{"formula": "AlNO4", "sg": "I-4", "xc": "MACE-MPA-0 (machine-learned potential)", "E − E(P3121) [meV per atom]": -60.76}
{"formula": "trigonal Se", "xc": "LDA", "E − E(P3121) [meV per atom]": 0.00}
{"formula": "rutile O2Ti", "xc": "r2SCAN", "E − E(P3121) [meV per atom]": -140.8}
{"formula": "β-quartz-type FeO4P", "xc": "LDA", "remark": "not the ground state; doubtful: it includes the strain energy of another functional's geometry", "E − E(P3121) [meV per atom]": 66.73}
{"formula": "fluorite-type O2Si", "sg": "Fm-3m", "xc": "RPBE", "remark": "doubtful: it includes the strain energy of another functional's geometry", "E − E(P3121) [meV per atom]": 1371}
{"formula": "Te", "sg": "Cmmm", "xc": "SCAN", "remark": "doubtful: it includes the strain energy of another functional's geometry", "E − E(P3121) [meV per atom]": 27.81}
{"formula": "cubic HgTe", "sg": "F-43m", "xc": "PET-OMAD-S (machine-learned potential)", "E − E(P3121) [meV per atom]": -30.04}
{"formula": "GaO4P", "sg": "I-4", "xc": "PBE+D4", "E − E(P3121) [meV per atom]": 22.96}
{"formula": "tiemannite (HgSe)", "xc": "PBE", "remark": "doubtful: it includes the strain energy of another functional's geometry", "E − E(P3121) [meV per atom]": -157.9}
{"formula": "quartz-type GeO2", "xc": "PBE", "E − E(P3121) [meV per atom]": 0.00}
{"formula": "BeF2", "sg": "Fm-3m", "xc": "PET-MAD-S 1.6 (machine-learned potential)", "E − E(P3121) [meV per atom]": 919.4}
{"formula": "BSbO4", "sg": "P6422", "xc": "PBE", "E − E(P3121) [meV per atom]": 118.0}